Computed values

Calculations on a thin (100)-oriented layer of Co$_3$PtNi$_2$ intermetallic (~11 Å thick, indexed on the ordered crystal's axes) with GGA-PBEsol yield an electronic DOS in a window of about ±0.2 eV centered on the Fermi energy of 1.175 states/eV per atom, a spin polarization near the Fermi level of -68.48 % and a largest local spin magnetic moment μ$_{spin}$ of 1.921 μB.

With HSE06+D3(BJ), we obtain for AsP (R-3m) an electronic DOS in a window of about ±0.2 eV centered on the Fermi energy of 0.074 states/eV per atom.

Calculations on the (110) surface of Y2Pt6Si (C2/m) (9.5 Å film) with r2SCAN meta-GGA yield an electronic DOS in a window of about ±0.2 eV centered on the Fermi energy of 0.444 states/eV per atom.

With r2SCAN meta-GGA, we obtain for the (100) face of lanthanum titanium germanide (LaTiGe) (P4/nmm, #129) (film thickness 6.2 Å) an electronic DOS in a window of about ±0.2 eV centered on the Fermi energy of 0.817 states/eV per atom, a spin polarization near the Fermi level of -25.30 % and a largest local spin magnetic moment μ$_{spin}$ of 0.846 μB.

Calculations on the (100) face of Co$_3$NiCu$_3$ intermetallic (I4mm, #107) (film thickness 6.2 Å) with r2SCAN meta-GGA yield an electronic DOS in a window of about ±0.2 eV centered on the Fermi energy of 0.640 states/eV per atom, a spin polarization near the Fermi level of -51.88 % and a largest local spin magnetic moment μ$_{spin}$ of 2.109 μB.

Calculations on the (010) face of barium gallium germanide (BaGa$_2$Ge$_2$) (Cmcm, #63) (film thickness 10.7 Å) with r2SCAN meta-GGA yield an electronic DOS in a window of about ±0.2 eV centered on the Fermi energy of 0.348 states/eV per atom.

With GGA-PBEsol, we obtain for the (110) face of Sr$_2$Ca$_2$Mg intermetallic (I4/mmm, #139) (film thickness 14.7 Å) an electronic DOS in a window of about ±0.2 eV centered on the Fermi energy of 1.181 states/eV per atom.

Calculations on the (10-10) face of SrMgAg$_2$In$_2$ intermetallic (P-3m1, #164) (film thickness 12.3 Å) with r2SCAN meta-GGA yield an electronic DOS in a window of about ±0.2 eV centered on the Fermi energy of 0.510 states/eV per atom.

With GGA-PBEsol, we obtain for barium iridium palladium oxide (BaIrPdO$_6$) (P312, #149) an electronic DOS in a window of about ±0.2 eV centered on the Fermi energy of 0.480 states/eV per atom, a spin polarization near the Fermi level of 2.70 %, a shear modulus (VRH average) of 33.55 GPa, a polycrystalline Young's modulus (Hill) of 89.88 GPa, a C$_{11}$ of 173.2 GPa and a C$_{12}$ of 97.18 GPa.

With SG4, we obtain for the (0001) face of strontium iridium nitride (Sr$_3$IrN$_3$) (P6$_3$/m, #176) (film thickness 13.1 Å) an electronic DOS in a window of about ±0.2 eV centered on the Fermi energy of 0.827 states/eV per atom.

With DFT-LDA, we obtain for the ordered MoP$_{1.5}$As$_{0.5}$(010) surface (Cm, #8) (film thickness 9.4 Å) an electronic DOS in a window of about ±0.2 eV centered on the Fermi energy of 0.697 states/eV per atom.

With r2SCAN+D3(BJ), we obtain for a 2D form of molybdenum rhenium sulfide (MoReS$_4$) (Pc, #7) (1L nanosheet) an electronic DOS in a window of about ±0.2 eV centered on the Fermi energy of 0.567 states/eV per atom.

With r2SCAN meta-GGA, we obtain for the Ag$_2$CuSbSe$_4$(100) surface (I-42m, #121) (film thickness 5.7 Å) an electronic DOS in a window of about ±0.2 eV centered on the Fermi energy of 0.487 states/eV per atom.

With WC, we obtain for the (11-20) surface of Co3Ag (P-6m2) (3.9 Å film) an electronic DOS in a window of about ±0.2 eV centered on the Fermi energy of 0.954 states/eV per atom, a spin polarization near the Fermi level of -67.05 % and a largest local spin magnetic moment μ$_{spin}$ of 1.891 μB.

With DFT-LDA, we obtain for CoPtNi3Al3 (P4mm) an electronic DOS in a window of about ±0.2 eV centered on the Fermi energy of 0.586 states/eV per atom.

Calculations on ZrAg$_5$ intermetallic (P4/mmm, #123) with OFR2 yield an electronic DOS in a window of about ±0.2 eV centered on the Fermi energy of 0.491 states/eV per atom.